First-principles data

Q: What does LAK on r²SCAN geometries give for a Zn atom (bonded to 4 O; 3.84 Å from the defect) at an O vacancy holding one H (charge -1; as H on metal; the missing O was bonded to 2 Ga and 2 Zn; nearest metals Ga at 1.5 Å, Ga at 1.6 Å, Zn at 1.9 Å, Zn at 2.4 Å and Zn at 2.9 Å) in amorphous oxide of Ga and Zn in the atomic ratio 1:1 (remark: such values missed their lab check; a learned potential made the glass; metals trap two of the electrons, and in HSE06 such forms are almost never as stable as charge +1)?
A: The ⁶⁷Zn C_Q is -21.9 MHz.

Task: estimate the PBE0-D3(BJ)//ωB97X-D3(BJ) result for the reaction CClI2(g) + e⁻ → CClI⁺(g) + I⁻(g) + e⁻ (remark: not checked against measurements).
Answer: thermochemical reaction threshold ΔE(0 K) 7.44 eV

Task: estimate the PBEsol on HSE06 geometries result for Ti on Hf's site in monoclinic HfO2 in P21/c (charge -2, spin 1, about C1 symmetry, nucleus: O with 3 Hf at 2.09 to 2.21 Å and 1 Ti at 2.26 Å, 2.26 Å from the atom with the most spin).
Answer: ¹⁷O isotropic hyperfine coupling constant 1.59 MHz, axial component of the ¹⁷O hyperfine tensor, (A∥ − A_iso)/2 -1.50 MHz, ¹⁷O quadrupole coupling constant 0.48 MHz and atomic spin population (Voronoi partitioning) 0.040 electrons

Task: estimate the GGA-PBEsol result for 4H-type YAlO3 (at zero stress) (remark: not checked against measurements; the 4H hexagonal cell's phonons weren't tested).
Answer: energy above the perovskite phase 534.9 meV per formula unit

Task: estimate the rev-vdW-DF2//r²SCAN+rVV10 result for the reaction Cl* + AlMe2* → AlMe2Cl (ligand's removal by a reducing agent's fragment; following AlMe2Cl → AlMe2* + Cl*; the grafted Al is bonded to three Mo of the surface) on bare Mo(110) (1.12 nm² cell) (remark: not checked against measurements).
Answer: activation energy Ea 0.45 eV and max(Ej − Ei) over all states i and later states j of the reaction path, including the desorbed state 2.47 eV

Q: What does r²SCAN-D4//ωB97X-D3(BJ) give for the gas-phase ligand exchange WBr5 + Si2H6 → WHBr4 + SiH3SiH2Br (remark: not checked against measurements; strong spin-orbit coupling is left out)?
A: The molar reaction enthalpy ΔrH at T = 298 K is -3.5 kJ/mol.

Task: estimate the ωB97M(2)//PBE0-D3(BJ) result for the gas-phase reaction Hf(OMe)3(OEt) → HfH(OMe)3 + MeCHO (remark: not checked against measurements).
Answer: ΔH(298 K) of reaction 221.9 kJ/mol

Q: What does r²SCAN give for an O atom (bonded to 1 In, 1 Ga and 2 Zn; 3.21 Å from the defect) at interstitial H (charge +1; as a hydroxyl; nearest metals Ga at 2.4 Å, Ga at 2.5 Å, Zn at 2.7 Å, Ga at 3.0 Å and Ga at 3.1 Å) in amorphous InGaZnO4 (remark: not checked against measurements; a learned potential made the glass; without the cell's charged background, about 0.2 eV higher per unit of positive charge; with the core hole its sign may differ)?
A: The O 1s binding energy shift in the initial-state approximation, relative to the O mean in the pristine film is -0.01 eV and the initial-state oxygen 1s core-electron binding energy minus that of the same atom without the defect is -0.05 eV.

Task: estimate the HSE06 on r²SCAN geometries result for an O atom (bonded to 2 In and 1 Ga; 3.69 Å from the defect) at interstitial H (charge -1; as H on metal; nearest metals Ga at 1.6 Å, In at 2.5 Å, Zn at 3.3 Å, Zn at 3.3 Å and In at 3.3 Å) in a-InGaZnO (In:Ga:Zn = 2:2:1) (remark: such values missed their lab check; a learned potential made the glass; usually not the lowest form at this charge; the sign means little, as η is near 1).
Answer: nuclear quadrupole coupling constant C_Q of ¹⁷O 4.60 MHz

Q: What does r²SCAN give for an In atom (with a share of the trapped electrons; neighbours O at 2.12, 2.14, 2.23 and 2.27 Å; nearest metal Zn at 2.65 Å; 2.04 Å from the defect) at an O vacancy holding one H (charge -1; as H on metal; the missing O was bonded to 1 In and 3 Zn; nearest metals Zn at 1.5 Å, Zn at 1.8 Å, In at 2.0 Å, Zn at 2.5 Å and Zn at 3.1 Å) in amorphous In-Zn oxide (In:Zn = 1:3) (remark: not checked against measurements; a learned potential made the glass; it may ionize in a larger cell; metals trap two of the electrons, and in HSE06 such forms are almost never as stable as charge +1; without the cell's charged background, about 0.2 eV higher per unit of positive charge; with the core hole its sign may differ)?
A: The In 1s binding energy shift in the initial-state approximation, relative to the In mean in the pristine film is 0.40 eV and the initial-state indium 1s core-electron binding energy minus that of the same atom without the defect is 0.29 eV.

Q: What does ωB97M-V/C-PCM//B3LYP-D4 give for Ge–H bond oxidation in GeH(GeH3)F-H (germanium cluster model) by aqueous H2O2 (microsolvated by 3 additional H2O, c(etchant) = 1 mol/L, oxidation in multiple steps) (remark: this method missed its lab check)?
A: The complexation free energy at 25 °C (reactant complex minus separated reactants) is 26.1 kJ/mol, the relative Gibbs energy of the intermediate adduct (25 °C, separated reactants taken as zero) is 79.2 kJ/mol and the ΔG of the product complex vs. separated reactants (25 °C) is -353.6 kJ/mol.

Q: What does harmonic transition-state theory on RPBE//rev-vdW-DF2 give for *SiCl2I2 → *SiCl2I + *I on NiSi2(111) (Si-terminated) (remark: the reactant is unbound in this method, so this means little)?
A: The log10 of the rate constant of the forward reaction in s⁻¹ at 200 °C is 6.3, the log10 of the rate constant of the forward reaction in s⁻¹ at 300 °C is 7.4 and the log10 of the rate constant of the forward reaction in s⁻¹ at 400 °C is 8.2.

Q: What does HSE06-D3(BJ)//r²SCAN+rVV10 give for the etch step (*Si)(*SiH)2SiH + HF(g) + HF(g) → (*Si)(*SiH)2SiF + HF(g) + H2(g) (HF replacing H, with a second HF as the proton's relay) on Si(110), with one H on each top Si atom (1.25 nm² cell) (remark: its k-points omit Γ, so the gap may be too wide)?
A: The vacuum-referenced energy of the slab's lowest unoccupied state after reaction and desorption of any volatile product is -3.18 eV.

Task: estimate the transition-state theory with Eckart tunneling on ωB97M-V//ωB97X-D3(BJ) result for the gas-phase reaction Al(CH3)3 + Si(OH)3(Si(OH)3) → Al(Si(OH)3)(CH3)2 + Si(OH)3(CH3) (second reactant: a molecular model of an oxygen vacancy, which is an Si-Si bond; surface modeled: silica) (remark: not checked against measurements; the pair has a much lower bound form, so the molecule may stay on the site instead; another of the model's groups binds in the highest saddle, which may lie too low).
Answer: log10 of the high-pressure-limit rate constant (cm³ molecule⁻¹ s⁻¹) at 100 °C -23.0, log10 of the high-pressure-limit rate constant (cm³ molecule⁻¹ s⁻¹) at 200 °C -21.6, log10 of the high-pressure-limit rate constant (cm³ molecule⁻¹ s⁻¹) at 300 °C -20.6 and log10 of the high-pressure-limit rate constant (cm³ molecule⁻¹ s⁻¹) at 400 °C -20.0

Task: estimate the rev-vdW-DF2 result for the reaction AlH(dmap)* → AlH* + dmap* on Al-terminated θ-CuAl2(001) (dmap: 1-dimethylamino-2-propoxide) (remark: DFT didn't follow the whole path).
Answer: length of the breaking Al-O bond in the transition state 2.49 angstrom, ν‡ (magnitude of the imaginary frequency, fixed slab) 109 cm⁻¹, net charge on the adsorbate at the saddle point (Bader partitioning) -1.36 e and ZPE correction to the forward barrier -0.06 eV

Task: estimate the ωB97M-V//PBE0-D3(BJ) in PySCF result for the gas-phase reaction PH2(tBu) + HF → PH(tBu)F + H2 (remark: not checked against measurements; the barrier from the reactants' complex may be much higher).
Answer: enthalpy of activation at 298 K (one step, relative to separated reactants) 233.4 kJ/mol

Task: estimate the r²SCAN+rVV10 result for the band of the bend of CH bonded to two C and Hf (mixed with the C-C stretch of CH bonded to two C and Hf; the highest in wavenumber of 5 such; 2 modes per cell) at the reacting site before the step O-Hf(C5H5)(NMe2)2* → O-HfH(C5H5)(NMe2)* + MeN=CH2 (earlier: HfCp(NMe2)3 binds at O-H and loses NMe2 as HNMe2) on SiO2(101) (α-cristobalite, 4.9 single silanols/nm²) (computational cell 1.6 nm² in area).
Answer: fraction of the band's vibrational character from the assigned motion 48 %

Task: estimate the rev-vdW-DF2 result for CH2NC adsorbed on the Al/Rh-terminated RhAl(110) surface.
Answer: shortest adsorbate-to-substrate C–Rh bond distance 1.96 angstrom, length of the longest C-N bond within the adsorbed species 1.43 angstrom and internal C-H bond length of the adsorbate 1.10 angstrom

Q: What does r²SCAN give for Cr on Hf's site in HfZrO4 in P-1 (an ordered alloy)?
A: The N_unpaired (q = +2) is 0.0, the N_unpaired (q = +1) is 1, the N_unpaired (q = 0) is 2, the N_unpaired (q = -1) is 3, the N_unpaired (q = -2) is 4 and the Cr local moment for q = +1 (PAW sphere) is 1.13 μ_B.

Task: estimate the ωB97M-V//ωB97X-D3(BJ) result for the neutral loss of Br from rearranged gaseous SbHBr2⁺ yielding the fragment ion SbHBr⁺ (remark: not checked against measurements).
Answer: 0 K dissociation energy 1.97 eV

Task: estimate the transition-state theory on r²SCAN+rVV10 (no better than guessing on published processes) result for the initial uptake of dicarbonyl(cyclopentadienyl)(ethyl)ruthenium with no inhibitor on Ru(0001) (clean) vs. a-Ta2O5 (4.7 OH nm⁻²) (under 10 Pa of precursor) (remark: this method missed its lab check on sticking probabilities; first steps on ideal surfaces, not a film's selectivity; one patch of a glass that a learned potential made; the slab has a lower form; this approach missed its lab check on selectivity; uptake on Ru(0001) may be too high).
Answer: log10 of the uptake selectivity for Ru(0001) over Ta2O5 (ratio of rates) at 150 °C 5.5, log10 of the uptake selectivity for Ru(0001) over Ta2O5 (ratio of rates) at 250 °C 5.6 and log10 of the uptake selectivity for Ru(0001) over Ta2O5 (ratio of rates) at 350 °C 5.6

Q: What does ωB97M-V//ωB97X-D3(BJ) give for the gas-phase unimolecular decomposition of the MoClBr3 cation to MoBr3 + Cl⁺ (remark: not checked against measurements)?
A: The 0 K dissociation energy is 7.62 eV.

Task: estimate the B2GP-PLYP-D3(BJ)//ωB97X-D3(BJ) result for the gas-phase dissociative ionization e⁻ + MoMeCl4 → MoMeCl3 + Cl⁺ + 2 e⁻ (remark: not checked against measurements).
Answer: thermochemical reaction threshold ΔE(0 K) 15.12 eV

Task: estimate the HISS result for V_O–H complex near the a-HfO2/a-InGaZn4O7 interface (within non-crystalline InGaZn4O7, 1.8 Å from interface no. 1) (remark: one site in one model; a lower structure may be missing; the passivant doesn't stay bonded at the defect; not checked against measurements).
Answer: ΔE_pass relative to H2 molecules, EF at mid-gap of a-InGaZn4O7 (negative = exothermic) -1.86 eV

Task: estimate the optB88-vdW//rev-vdW-DF2 result for Ti(HCl)(NH)Cl3* formation from Ti(NH2)Cl4* on N/Ti-terminated TiN(100) (remark: the same calculation in rev-vdW-DF2 missed its lab check).
Answer: intrinsic activation energy of the surface step, from the adsorbed reactant 1.39 eV

Q: What does rev-vdW-DF2 give for carbon atom replacing tellurium in a free-standing 2H-MoTe2 monolayer?
A: The thermodynamically stable charge state with the Fermi level at mid-gap is 0.00 e.

Task: estimate the RPBE result for the N-terminated rock-salt TaN(111) / Al-terminated θ-CuAl2(110) junction (written bottom/top, 7:3 surface unit cells matched, mismatch strain up to 1.6%, each crystal twisted by 17° from the previous one (close-packed rows)) (remark: the same calculation in r2SCAN missed its lab check; an idealized interface).
Answer: work of adhesion Wad of the TaN (lower)/CuAl2 (upper) interface 0.43 J/m^2

Q: What does r²SCAN+rVV10 give for the reaction P=O + H2O → P(OH)-OH of one molecule with one P=O bond in phosphorus-doped oxide (PSG) with 1 P per 8 Si (Si32P4O74 cell) (for one 1.45 Å bond taken as typical, with the attacked P fourfold coordinated by O at 1.45, 1.57, 1.57 and 1.58 Å and the doubly bonded O 1-fold coordinated by P) (remark: not checked against measurements; the glass is a bond-switching model)?
A: The initial-state energy (molecule next to the bond) referenced to the free gas and the bare glass is -0.49 eV.

Task: estimate the r²SCAN+rVV10 result for the etch step *AlCl + *O + HF(g) + HF(g) → *AlCl-F + *O-H + HF(g) (HF splitting its H-F bond over AlCl and O, with a second HF as the proton's relay) on chlorinated α-Al2O3(0001), with 5.1 terminal Cl and 5.1 bridging OH per nm² (1.37 nm² cell).
Answer: vacuum-referenced highest occupied eigenvalue of the slab prior to the step -8.77 eV, vacuum-aligned LUMO level of the starting slab -2.81 eV, highest occupied energy level of the slab relative to vacuum after the reaction step and removal of any gaseous product -8.73 eV and vacuum-referenced energy of the slab's lowest unoccupied state after reaction and desorption of any volatile product -2.90 eV

Q: What does HSE give for C on O's site in wurtzite ZnO in P63mc (charge -1, spin 1/2, about C1 symmetry, nucleus: Zn with 1 C at 1.96 Å and 3 O at 1.98 to 2.03 Å, 1.96 Å from the atom with the most spin) (remark: the isotropic part lacks core polarization)?
A: The isotropic hyperfine coupling constant of ⁶⁷Zn is 73.1 MHz and the b(⁶⁷Zn) (hyperfine convention A∥ = a + 2b) is 7.57 MHz.

Task: estimate the ωB97M-V//PBE0-D3(BJ) result for the gas-phase reaction Sr(Me-amd)2 → Sr(Me-amd) + Me-amd (Me-amd: N,N'-dimethylacetamidinato) (remark: not checked against measurements).
Answer: DH_298 (bond dissociation enthalpy) 400.4 kJ/mol, free energy change ΔG for the reaction at 298 K, 1 bar 343 kJ/mol, free energy change ΔG for the reaction at 500 K, 1 bar 302 kJ/mol and free energy change ΔG for the reaction at 700 K, 1 bar 261 kJ/mol

Task: estimate the ωB97M-V//PBE0-D3(BJ) result for the gas-phase reaction Al(OEt)3 + H2O → Al(OH)(OEt)2 + EtOH (remark: not checked against measurements).
Answer: ΔH(298 K) of reaction -0.7 kJ/mol, free energy change ΔG for the reaction at 298 K, 1 bar -10 kJ/mol, free energy change ΔG for the reaction at 500 K, 1 bar -18 kJ/mol and free energy change ΔG for the reaction at 700 K, 1 bar -27 kJ/mol